crystal  space group  system  functional  remark  result  measured
Cr5 Mn1  C2/m  -  MEAM (force field)  -  B0 180 GPa  -
Sc1 Ti3  P6_3/mmc  neutral Ti vacancy, 24-atom supercell  DFT-PBEsol  -  DOS near EF (about ±0.4 eV) 1.369 states/eV per atom  -
Cd5 Hg2 Mg1 Se8  Cm  -  DFT-r2SCAN  -  cell volume per atom 28.7 Å3/atom  -
Ag2 Cu1 Sn1  P4/mmm  neutral Cu vacancy, 32-atom supercell  DFT-r2SCAN  -  DOS near EF (about ±0.4 eV) 0.292 states/eV per atom  -
beta-cobalt pyroarsenate  -  (110) slab, 14.9-Å-thick slab  DFT-HSE06  -  mean NN distance 1.745 angstrom; distance between the top and bottom atomic planes of the slab 14.64 angstrom; closest atom–atom distance 1.662 angstrom  -
Au3 O6 Tl1  C2/m  Au-site Mn (site 2 of 2), 1/9 substitution  RS-DDH  -  calculated largest energy gap near the Fermi level 2.044 eV; calculated energy separation between the highest filled and lowest empty states 2.044 eV; total magnetization of the cell 4 μB; maximum atom-resolved spin moment 3.388 μB  -
P2 Ru2 Sc1  I4/mmm  (100) slab, 6.0-Å-thick slab  PET-OMat-S (machine-learned potential)  -  specific surface energy 1.92 J/m2  -
Al1 H6 Nd1  R-3m  (11-20) slab, 15.7-Å-thick slab  PBEsol+SOC  doubtful  magnetic moment 0.37 μB per atom  -
Al1 Ca1 Ga1 Ir1  R3m  (11-20) slab, 17.1-Å-thick slab  DFT-HSE06  doubtful: it includes the strain energy of another functional's geometry  specific surface energy 1.34 J/m2  -
Ru2 Si1 W1  -  (110)-oriented film, thickness ≈ 8 Å, indices referred to the ordered cell  DFT-r2SCAN  -  work function φ 4.69 eV  -
Au2 La1 Mg1 Zn2  P-3m1  -  AM05  doubtful: it includes the strain energy of another functional's geometry  formation energy from the elements -0.49 eV/atom  -
Na1 Pr1 S2  Fddd  -  PBE0  -  maximum atom-resolved spin moment 1.903 μB  -
Pb1 Te2  I4/mcm  (100) slab, 6.9-Å-thick slab  DFT-HSE06  -  ionization potential (IP) 5.00 eV  -
Co3 Cu10 Ni3  Cmmm  -  rMS-RPBEl  -  magnetic moment 0.45 μB per atom  -
Al1 Se2 Tl1  I4/mcm  -  r2SCAN+rVV10  -  cell volume per atom 25.9 Å3/atom  -
Al4 B3 Ga1 N8  Cm  -  CAM-B3LYP  -  calculated largest energy gap near the Fermi level 8.888 eV; calculated energy separation between the highest filled and lowest empty states 8.888 eV  -
Br1 I1 K2 O6  R3m  -  DFT-PBEsol  -  mean clamped-ion dielectric constant 3.489; orientationally averaged refractive index in the long-wavelength limit 1.868; linear birefringence (e-ray index minus o-ray index) -0.149  -
InGa2  Fd-3m  Sn substituting for Ga, 1 in 16  WC  doubtful: it includes the strain energy of another functional's geometry  substitutional energy 0.09 eV  -
cubic aluminum nitride  F-43m  -  DD-r2SCANH  -  calculated largest energy gap near the Fermi level 5.592 eV; calculated energy separation between the highest filled and lowest empty states 5.592 eV  band gap = 5.34 eV (zinc blende, indirect)
Al1 F6 Na1 Tl2  Fm-3m  (110) slab, 5.9-Å-thick slab  r2SCAN+rVV10  -  specific surface energy 0.51 J/m2  -
Al2 Ga1 N3  P4/nmm  neutral Ga vacancy, 48-atom supercell  DFT-r2SCAN  -  mean outward displacement of first-shell atoms from the defect site 0.086 angstrom; displacement d_max of the most displaced host atom 0.128 angstrom  -
Cu3AuIn8  P422  -  PET-MAD-S 1.6 (machine-learned potential)  -  isotropic shear modulus μ (Hill approximation) 16.61 GPa; modulus of elasticity (Hill average) 45.88 GPa; ω_max(Γ) of the simulation cell 174.7 cm^-1; excess enthalpy over a mechanical mixture of I4/mcm AuIn2 and I4/mcm CuIn2 -3.937 meV/atom; polycrystalline Poisson's ratio ν (Hill average) 0.381; longitudinal sound velocity vl (polycrystalline) 3.098 km s⁻¹  -
Rh1 V7  I4/mmm  -  rMS-RPBEl  doubtful: it includes the strain energy of another functional's geometry  formation energy from the elements -0.22 eV/atom  -
Cl5 Cs2 Ir1 O1  Cmcm  O-site F, 1/4 substitution  DFT-PBEsol  -  total magnetization of the cell 7 μB; maximum atom-resolved spin moment 0.788 μB  -